- ordered MgS0.5Te0.5(010) slab (Cm, no. 8), 8.7 Å slab: DFT-HSE06 calculated E_gap 3.2 eV
- rutile MgF2(001) slab (P42/mnm, no. 136), 6.2 Å slab: HSE06@PBE electron affinity (EA) 1.8 eV